Crystal & System & Functional & Remark & Sc d second-lowest conduction-band level, mean energy relative to the valence band maximum [eV] & Bottom of the second-lowest Sc d level in the conduction band above the valence band edge [eV] & E$_{top}$ of the second-lowest Sc d conduction-band level − E$_{VBM}$ [eV] & Second-lowest CB Sc d level occupation [%] & Sc projection of the second-lowest Sc d-like band in the CB [%] \\
\hline
bulk GaAs (F-43m) in which 3.12% of the gallium sites are occupied by scandium (impurity density 6.9×10²⁰ cm⁻³) & regularly spaced neutral dopants, constrained to the pristine r2SCAN cell, no SO coupling & HSE06 on r2SCAN geometries & not checked against measurements & 2.60 & 2.60 & 2.60 & 0.0 & 48 \\